Simulation summary

crystal; symmetry; theory; DOS at EF [per eV per atom]
tetragonal LaMg6Ga2; P4/mmm, No. 123; r²SCAN; 0.35
monoclinic KPbPu2Cl8; P2/m, No. 10; r2SCAN+U; 0.42
monoclinic YCm5N6; C2/m, No. 12; r²SCAN; 0.083
tetragonal Mg4Ag15In; P4/mmm, No. 123; r²SCAN; 0.29
i-MAX Y2W4Al3C3; -; r²SCAN; 0.49
MnTh2N3; Immm; r²SCAN; 0.25
orthorhombic LaY2Rh2; Cmcm, No. 63; r²SCAN; 0.68
triclinic Pd7In2Ga2; P-1, No. 2; r²SCAN; 0.35
Pt9AuAl2; P4/mmm; r²SCAN; 0.88
LaPd6Ga4; P-6m2; r²SCAN; 0.45
monoclinic Nd3Pt7Sb4; C2/m, No. 12; r²SCAN; 0.45
tetragonal Sc3ZrO; P4/mmm, No. 123; r²SCAN; 1.02
orthorhombic BaSrAu10; Pmmm, No. 47; r²SCAN; 0.38
monoclinic PdAu; P2/m, No. 10; r²SCAN; 0.60
LaY2Te3; Immm; r2SCAN+rVV10; 0.60
cubic EuZn; Pm-3m, No. 221; r²SCAN; 0.72